First-principles data

Within r2SCAN, Cs2Rb3KF6 (C2/m) is found to have a Bader partial charge averaged over Cs sites of 0.89 e, a Bader partial charge averaged over Rb sites of 0.88 e, a Bader partial charge averaged over K sites of 0.88 e and a Bader partial charge averaged over F sites of -0.88 e.
AuCa₂LiN₂ (P4₂/mnm, #136) was studied in r2SCAN, where its valence-band hole effective mass within the ab plane equals 1.5 m0 and its c-axis hole mass mh,c equals 11 m0.
Within r2SCAN, Nb₃Ti₃Si₂ (R32, #155) is found to have a free-carrier plasma frequency of 3.43 eV, a √⟨v_F²⟩ of 2.43 ×10⁵ m/s, a ρ0 × λ of 10.9 ×10⁻¹⁶ Ω m², an ωp,min of 3.35 eV, a maximum plasma frequency of 3.59 eV and a resistivity × MFP along the best axis of 9.95 ×10⁻¹⁶ Ω m².
Within r2SCAN, Cr3MnIr12 (P4/mmm) (remark: metallic, and in good metals electrons carry most of the heat) is found to have a B/G of 1.48, a speed of sound (longitudinal) of 5.58 km s⁻¹, a transverse sound velocity of 3.33 km s⁻¹, a Debye velocity of 3.68 km s⁻¹, a Debye temperature of 457 K and a minimum lattice thermal conductivity of 1.2 W/(m K).